At the r2SCAN meta-GGA level, Mg2In6Ga in #12 shows an imaginary part of the interband dielectric function at 3 eV of 4.5 and an imaginary part of the interband dielectric function at 5 eV of 0.94. At the r2SCAN meta-GGA level, Ca2Pd2Au5In in #127 shows an imaginary part of the interband dielectric function at 3 eV of 8.8 and an imaginary part of the interband dielectric function at 5 eV of 4.8. According to r2SCAN meta-GGA, Ba2RhPt3Sb4 in #115 has an imaginary part of the interband dielectric function at 3 eV of 8.0 and an imaginary part of the interband dielectric function at 5 eV of 8.3. According to r2SCAN meta-GGA, ScTiCu4GaAl in #123 has an imaginary part of the interband dielectric function at 0.5 eV of 31, an imaginary part of the interband dielectric function at 0.75 eV of 21, an imaginary part of the interband dielectric function at 1 eV of 17, an imaginary part of the interband dielectric function at 1.25 eV of 24, an imaginary part of the interband dielectric function at 1.5 eV of 22 and an imaginary part of the interband dielectric function at 2 eV of 12.